Calculated properties

With PET-OMat-S (machine-learned potential), we obtain for PtNi₂Ge₄ (space group R3̄m) a volume of 15.7 Å³/atom.